Calculated properties

Within HSE, ordered Mg$_{0.4}$Zn$_{0.6}$Te (I4/mmm, tetragonal) is found to have a calculated band gap of 0.00 eV.
Within r²SCAN, RuRhP (F$\bar{4}$3m, cubic) is found to have a calculated band gap of 0.00 eV.
Within r²SCAN, anti-CdI2-type ditantalum carbide ([11$\bar{2}$0], [1$\bar{1}$00] shear strain component = +1.2%) is found to have a calculated band gap of 0.00 eV. Measurements on unstrained Ta2C (P-3m1) find a band gap of 0 eV (a metal, no gap).
Cs$_6$AgAu$_3$I$_2$ (I4mm, tetragonal) was studied in GGA-PBEsol, where its calculated band gap equals 0.96 eV.
Within PBEsol+DMFT, WHfMo2S8 (P-6m2) is found to have a calculated band gap of 0.00 eV.
LiBa$_4$CuC$_2$O$_{10}$ (I$\bar{4}$2m, tetragonal) (-0.75% axial strain in the [100] direction) was studied in HSE, where its calculated band gap equals 2.74 eV.
ZrNbSe$_4$ (I$\bar{4}$m2, tetragonal) (-1.5% axial strain in the [001] direction) was studied in HSE, where its calculated band gap equals 0.00 eV.
Within HSE, RuPSe (P21/c) is found to have a calculated band gap of 0.94 eV.